First-principles data

ReMo$_{2}$WB$_{8}$ in No. 6 by PET-MAD-S 1.6 (machine-learned potential) => transverse sound velocity v$_{t}$ of the polycrystalline aggregate 4.386 km s⁻¹, Debye temperature from elastic wave velocities 692.7 K
MoCo$_{3}$Si$_{5}$ in No. 156 by DFT (LDA) (remark: doubtful: it includes the strain energy of another functional's geometry) => E$_{form}$ -0.5 eV per atom
Sn$_{2}$Mo$_{2}$S$_{5}$Se$_{3}$ in No. 8, sheet, thickness 1 layer by rVV10 (remark: doubtful) => EA 5.2 eV
Ge4Se3Te in P21/m, sheet, 2 layers by HSE12s => theoretical direct gap E$_{g}$,dir 1.472 eV
LuGaC in No. 11 by r2SCAN+SOC => theoretical energy gap 0.0 eV
Ba2Al in C2/m, (010) surface, 9.1 Å film by DFT (LDA) (remark: doubtful: a label or description may not fit the structure that was computed) => WF 2.4 eV
Zr$_{2}$NbAg, (110) film, ca. 7 Å thick by DFT-PBEsol => theoretical energy gap 0.0 eV
FeIn$_{2}$S$_{4}$ (iron diindium tetrasulfide) in No. 121 by DFT-PBEsol => E$_{form}$ -0.5 eV per atom